DFT results

Ca2Pt4SnSi3 in P-4m2, #115 by DFT (r2SCAN) => electric field gradient Vzz at Ca 1.40 ×10²¹ V/m², electric field gradient asymmetry η at the calcium nucleus 0.05, magnitude of the Ca quadrupole coupling constant 1.38 MHz, maximum calcium nuclear quadrupole resonance (NQR) frequency 0.296 MHz, electric field gradient Vzz at Sn -14.7 ×10²¹ V/m², electric field gradient asymmetry η at the tin nucleus 0.00
Y2FeCuC in P4/mmm, #123 by DFT (r2SCAN) => G 57.4 GPa, Young's modulus (Y) 144 GPa, Poisson's ratio 0.26, density 5.70 g cm⁻³, bulk modulus −V(∂P/∂V) 98.9 GPa, AU 1.3
Li5SbS4 in Immm, #71 by r²SCAN shifted to the HSE06 gap => a-axis refractive index at 589 nm 2.88, n (E ∥ b, λ = 589 nm) 2.94, c-axis refractive index at 589 nm 2.76
La2Y2Sn2O in I4/mmm, #139 by DFT (r2SCAN) => formation energy per atom -1.6 eV/atom
LiTl2AsF6 in Fm-3m by DFT (r2SCAN) => minimum As–F interatomic distance 2.07 Å, minimum Li–F interatomic distance 2.12 Å, minimum Tl–F interatomic distance 2.96 Å
Tl3Er2SbS6 in C2/m, #12 by r²SCAN+rVV10 => electron effective mass 0.27 m₀
double perovskite LiLa2OsO6 by DFT (r2SCAN) => O 2p orbital occupancy per atom 4.8, band center ε_2p − E_VBM of occupied O states -3.49 eV
K2Na2Gd4Nb2O13 in C2/c by DFT (r2SCAN) => highest spin moment in any atom-centred sphere 6.87 Bohr magnetons, energy of the most stable non-altermagnetic spin configuration with respect to the most stable altermagnetic one -0.3 meV per magnetic atom
GdYO2 in P63/mmc by DFT (r2SCAN) => minimum Gd–O interatomic distance 2.24 Å, minimum Y–O interatomic distance 2.32 Å
Sr2MgPt4Zn3 in P-4m2, #115 by DFT (r2SCAN) => formation energy per atom -0.8 eV/atom
ZnBe2F6 in C2/c, #15 by r²SCAN+SOC => hole-band spin splitting 0.00 meV, valence-band spin-splitting coefficient α 0.00 eV Å, spin-splitting energy ΔE (CB) 0.00 meV, coefficient α of the linear-in-k spin splitting in the conduction band 0.00 eV Å
ScZrGe2 in P2/c, #13 by DFT (r2SCAN) => cell volume per atom 19 Å³ per atom
FeGa(BO3)2 in R-3 by r²SCAN+U => elastic stiffness C11 431 GPa, elastic stiffness C12 157 GPa, elastic stiffness C13 115 GPa, elastic stiffness C33 273 GPa, elastic stiffness C44 91.9 GPa, elastic stiffness C14 21.3 GPa
Sr2Pt3AuZn4 in P-4m2, #115 by DFT (r2SCAN) => G 16.7 GPa, Young's modulus (Y) 47.3 GPa, Poisson's ratio 0.41, density 10.2 g cm⁻³, bulk modulus −V(∂P/∂V) 88.7 GPa, AU 3.5
Na4In3RuO8 in R-3m, #166, Ru-99 Moessbauer spectrometry by DFT (r2SCAN) => Ru isomer shift δ (vs. Ru metal) -0.64 mm/s, ruthenium nuclear quadrupole coupling e²Qq 1.37 mm/s, electric field gradient Vzz at Ru 17.7 ×10²¹ V/m², electric field gradient asymmetry η at the ruthenium nucleus 0.00
Rb2Cd2O3 in P21/c by DFT (r2SCAN) => Rb 4p orbital occupancy per atom 6.0, band center ε_4p − E_VBM of occupied Rb states -10.23 eV, Cd 4d orbital occupancy per atom 9.9, band center ε_4d − E_VBM of occupied Cd states -6.78 eV, O 2p orbital occupancy per atom 5.3, band center ε_2p − E_VBM of occupied O states -1.32 eV
PrMo2Si2C in P4/mmm, #123 by DFT (r2SCAN) => wavelength of the dip in reflectivity 450 nm, R_min at the reflectivity dip 45 %
Fe2CoNi8 in C2/m, #12 by DFT (r2SCAN) => volume magnetization μ0M 1.30 T, degree of spin polarisation at the Fermi energy -65 %
Cs3MoBr6 in P21/c, #14 by r²SCAN+U+rVV10 => average on-site plus induced spin moment μs per Mo 3 Bohr magnetons
SrGeV2O8 in C2/c by DFT (r2SCAN) => VB1–VB2 splitting 0.00 eV
CoPSe in Pmn21, #31 by DFT (r2SCAN) => cell volume per atom 15 Å³ per atom
AcHfIrO6 in P312, #149 by DFT (r2SCAN) => electron effective mass 12.00 m₀
Mg3AgBi in P21/m, #11 by DFT (r2SCAN) => elastic stiffness C46 -0.5 GPa
K2RaMnV2O8 in P-3m1, #164 by r²SCAN+U => volume magnetization μ0M 0.27 T
KFeNbSe3 in P21/m by DFT (r2SCAN) => m*h,b 0.46 m₀, hole effective mass at 2° from [101] 1.4 m₀, hole effective mass at 6° from [10−1] 20 m₀
Li3V(HPO4)(PO4)(OH) in C2/m by r²SCAN+U => V 3d orbital occupancy per atom 3.1, band center ε_3d − E_VBM of occupied V states -2.14 eV, H 1s orbital occupancy per atom 0.3, band center ε_1s − E_VBM of occupied H states -8.86 eV, P 3p orbital occupancy per atom 1.1, band center ε_3p − E_VBM of occupied P states -6.61 eV
Li2SrZrO4 in I-42m by r²SCAN+SOC => hole-band spin splitting 9 meV, spin-splitting energy ΔE (CB) 0.00 meV
Sr4Al6O12Te sodalite by DFT (r2SCAN) => bulk elastic modulus 88 GPa
cubic Rb3Bi by r²SCAN+SOC => hole-band spin splitting 0.00 meV, valence-band spin-splitting coefficient α 0.00 eV Å, spin-splitting energy ΔE (CB) 0.00 meV, coefficient α of the linear-in-k spin splitting in the conduction band 0.00 eV Å
TlAg3VSe4 in P-43m by r²SCAN+rVV10 => net magnetic moment μ 0.0 μB per atom
Na2LiBiBr6 in R3, #146 by hybrid DFT (HSE06) => calculated lowest direct bandgap 4.34 eV, calculated SOC-corrected band gap 3.28 eV, calculated Eg^dir (with SOC) 3.35 eV
Zr6Rh5Zn in Immm, #71 by DFT (r2SCAN) => g(EF) 0.66 per eV per atom